DFT results

1. MgZn3Se4 in Pmn21, orthorhombic: r²SCAN+rVV10 mean surface energy of the equilibrium shape 0.58 J/m², share of the equilibrium shape on its main form of face 27 %, flatness of the equilibrium shape 1.04, formation energy of a 5 nm particle -0.859 eV per atom